r²SCAN run on NiPdZn2 in P4/mmm finished: DOS(EF) = 0.29 per eV per atom